[r²SCAN] orthorhombic AgBiZrS₄ (space group Imma): electron effective mass m_n* (density of states) = 0.53 m_e, conduction-band effective DOS at room temperature = 9.6e+18 cm^-3, E_CB2 − E_CB1 = 0.75 eV, hole eff. mass = 0.57 m_e, hole density-of-states effective mass = 0.87 m_e, effective DOS N_v (T = 300 K) = 2e+19 cm^-3
[r²SCAN+rVV10] trigonal LiTlCeBr₆ (space group P-31c): electron effective mass m_n* (density of states) = 37 m_e, conduction-band effective DOS at room temperature = 5.8e+21 cm^-3, E_CB2 − E_CB1 = 0.00 eV, hole eff. mass = 0.93 m_e, hole density-of-states effective mass = 0.90 m_e, effective DOS N_v (T = 300 K) = 2.1e+19 cm^-3
[r²SCAN+rVV10] triclinic C₁₈H₁₄Br₄N₂O₆ (space group P-1): electron effective mass m_n* (density of states) = 14 m_e, conduction-band effective DOS at room temperature = 1.3e+21 cm^-3, E_CB2 − E_CB1 = 1.26 eV, hole eff. mass = 5.5 m_e, hole density-of-states effective mass = 5.3 m_e, effective DOS N_v (T = 300 K) = 3.1e+20 cm^-3
[r²SCAN] trigonal VO₂F (vanadium dioxyfluoride) (space group P3₁): electron effective mass m_n* (density of states) = 16 m_e, conduction-band effective DOS at room temperature = 1.6e+21 cm^-3, E_CB2 − E_CB1 = 0.00 eV, hole eff. mass = 5.5 m_e, hole density-of-states effective mass = 16 m_e, effective DOS N_v (T = 300 K) = 1.6e+21 cm^-3
[r²SCAN] rhombohedral Sr₂Hf₇O₁₆ (space group R-3): electron effective mass m_n* (density of states) = 6.5 m_e, conduction-band effective DOS at room temperature = 4.1e+20 cm^-3, E_CB2 − E_CB1 = 0.11 eV, hole eff. mass = 4.0 m_e, hole density-of-states effective mass = 4.2 m_e, effective DOS N_v (T = 300 K) = 2.2e+20 cm^-3
[r²SCAN] rhombohedral MgPt₃(SO₄)₆ (space group R3): electron effective mass m_n* (density of states) = 23 m_e, conduction-band effective DOS at room temperature = 2.8e+21 cm^-3, energy separation to the next conduction band of the same spin = 0.00 eV, separation between the spin-up and spin-down conduction band minima = 0.01 eV, hole eff. mass = 45 m_e, hole density-of-states effective mass = 14 m_e
[r²SCAN+rVV10] monoclinic C₅H₁₀N₂O₂ (space group P2₁/c): electron effective mass m_n* (density of states) = 2.7 m_e, conduction-band effective DOS at room temperature = 1.1e+20 cm^-3, E_CB2 − E_CB1 = 0.12 eV, hole eff. mass = 4.9 m_e, hole density-of-states effective mass = 9.7 m_e, effective DOS N_v (T = 300 K) = 7.6e+20 cm^-3
[r²SCAN] orthorhombic Ca₃Ta₂O₈ (space group Cmce): electron effective mass m_n* (density of states) = 0.53 m_e, conduction-band effective DOS at room temperature = 9.7e+18 cm^-3, E_CB2 − E_CB1 = 0.30 eV, hole eff. mass = 5.1 m_e, hole density-of-states effective mass = 5.1 m_e, effective DOS N_v (T = 300 K) = 2.9e+20 cm^-3
[r²SCAN+rVV10] monoclinic Cs₃PuBr₇ (space group Cm): electron effective mass m_n* (density of states) = 16 m_e, conduction-band effective DOS at room temperature = 1.5e+21 cm^-3, energy separation to the next conduction band of the same spin = 0.31 eV, hole eff. mass = 31 m_e, hole density-of-states effective mass = 14 m_e, effective DOS N_v (T = 300 K) = 1.3e+21 cm^-3
[r²SCAN+rVV10] NbHTeS (space group R3m): electron effective mass m_n* (density of states) = 2.0 m_e, conduction-band effective DOS at room temperature = 6.9e+19 cm^-3, E_CB2 − E_CB1 = 0.93 eV, hole eff. mass = 0.68 m_e, hole density-of-states effective mass = 2.4 m_e, effective DOS N_v (T = 300 K) = 9.2e+19 cm^-3
[r²SCAN+U] LiCrCl4 (space group Imma): electron effective mass m_n* (density of states) = 4.6 m_e, conduction-band effective DOS at room temperature = 2.5e+20 cm^-3, energy separation to the next conduction band of the same spin = 0.00 eV, hole eff. mass = 2.5 m_e, hole density-of-states effective mass = 6.6 m_e, effective DOS N_v (T = 300 K) = 4.3e+20 cm^-3
[r²SCAN] orthorhombic Sr₂CaNpN₄ (space group Fmm2): electron effective mass m_n* (density of states) = 9.8 m_e, conduction-band effective DOS at room temperature = 7.7e+20 cm^-3, energy separation to the next conduction band of the same spin = 0.06 eV, hole density-of-states effective mass = 29 m_e, effective DOS N_v (T = 300 K) = 3.9e+21 cm^-3, valence-band separation E_v1 − E_v2 within the VBM spin channel = 0.04 eV
[r²SCAN+rVV10] RbNaIn2Br4 (space group P2/m): electron effective mass m_n* (density of states) = 0.86 m_e, conduction-band effective DOS at room temperature = 2e+19 cm^-3, E_CB2 − E_CB1 = 0.52 eV, hole eff. mass = 2.2 m_e, hole density-of-states effective mass = 3.1 m_e, effective DOS N_v (T = 300 K) = 1.4e+20 cm^-3
[r²SCAN+rVV10] monoclinic Rb₃Mg₂PaSe₆ (space group C2/m): electron effective mass m_n* (density of states) = 27 m_e, conduction-band effective DOS at room temperature = 3.4e+21 cm^-3, E_CB2 − E_CB1 = 0.17 eV, hole eff. mass = 1.3 m_e, hole density-of-states effective mass = 2.5 m_e, effective DOS N_v (T = 300 K) = 1e+20 cm^-3
[r²SCAN+rVV10] SOBr2 (space group Pca21): electron effective mass m_n* (density of states) = 6.2 m_e, conduction-band effective DOS at room temperature = 3.9e+20 cm^-3, E_CB2 − E_CB1 = 0.00 eV, hole eff. mass = 8.1 m_e, hole density-of-states effective mass = 7.8 m_e, effective DOS N_v (T = 300 K) = 5.5e+20 cm^-3
[r²SCAN] monoclinic EuAl₃(BO₃)₄ (europium aluminum borate) (space group C2): electron effective mass m_n* (density of states) = 14 m_e, conduction-band effective DOS at room temperature = 1.3e+21 cm^-3, separation between the spin-up and spin-down conduction band minima = 3.90 eV, hole eff. mass = 7.1 m_e, hole density-of-states effective mass = 3.6 m_e, effective DOS N_v (T = 300 K) = 1.7e+20 cm^-3
[r²SCAN+rVV10] monoclinic KCrP₂SeS₆ (space group C2): electron effective mass m_n* (density of states) = 7.4 m_e, conduction-band effective DOS at room temperature = 5e+20 cm^-3, energy separation to the next conduction band of the same spin = 0.05 eV, hole eff. mass = 4.0 m_e, hole density-of-states effective mass = 7.5 m_e, effective DOS N_v (T = 300 K) = 5.1e+20 cm^-3
[r²SCAN+rVV10] monoclinic C₄H₁₄Cl₄CuN₂ (space group P2₁/c): electron effective mass m_n* (density of states) = 9.7 m_e, conduction-band effective DOS at room temperature = 7.6e+20 cm^-3, energy separation to the next conduction band of the same spin = 0.00 eV, separation between the spin-up and spin-down conduction band minima = 3.76 eV, hole eff. mass = 4.9 m_e, hole density-of-states effective mass = 8.2 m_e
[r²SCAN] triclinic ZnTiSb₂O₆ (space group P1): electron effective mass m_n* (density of states) = 3.8 m_e, conduction-band effective DOS at room temperature = 1.9e+20 cm^-3, E_CB2 − E_CB1 = 0.17 eV, hole eff. mass = 2.2 m_e, hole density-of-states effective mass = 5.6 m_e, effective DOS N_v (T = 300 K) = 3.3e+20 cm^-3
[r²SCAN+rVV10] monoclinic C₈H₁₀I₂ (space group C2/c): electron effective mass m_n* (density of states) = 2.1 m_e, conduction-band effective DOS at room temperature = 7.6e+19 cm^-3, E_CB2 − E_CB1 = 0.19 eV, hole eff. mass = 4.0 m_e, hole density-of-states effective mass = 6.3 m_e, effective DOS N_v (T = 300 K) = 4e+20 cm^-3
[r²SCAN] monoclinic Na₂LaPuO₆ (space group P2₁/c): electron effective mass m_n* (density of states) = 8.9 m_e, conduction-band effective DOS at room temperature = 6.6e+20 cm^-3, energy separation to the next conduction band of the same spin = 0.00 eV, hole eff. mass = 6.4 m_e, hole density-of-states effective mass = 9.5 m_e, effective DOS N_v (T = 300 K) = 7.4e+20 cm^-3
[r²SCAN] rhombohedral LaRh(BO₃)₂ (space group R-3): electron effective mass m_n* (density of states) = 4.9 m_e, conduction-band effective DOS at room temperature = 2.7e+20 cm^-3, E_CB2 − E_CB1 = 0.48 eV, hole eff. mass = 3.1 m_e, hole density-of-states effective mass = 6.9 m_e, effective DOS N_v (T = 300 K) = 4.5e+20 cm^-3
[r²SCAN] monoclinic Cu₂ZrSn₂S₅ (space group C2/m): electron effective mass m_n* (density of states) = 1.5 m_e, conduction-band effective DOS at room temperature = 4.5e+19 cm^-3, E_CB2 − E_CB1 = 0.43 eV, hole eff. mass = 0.26 m_e, hole density-of-states effective mass = 0.30 m_e, effective DOS N_v (T = 300 K) = 4e+18 cm^-3
[r²SCAN+rVV10] monoclinic Ba₄AsNI₂ (space group P2/m): electron effective mass m_n* (density of states) = 0.62 m_e, conduction-band effective DOS at room temperature = 1.2e+19 cm^-3, E_CB2 − E_CB1 = 0.94 eV, hole eff. mass = 4.6 m_e, hole density-of-states effective mass = 5.8 m_e, effective DOS N_v (T = 300 K) = 3.5e+20 cm^-3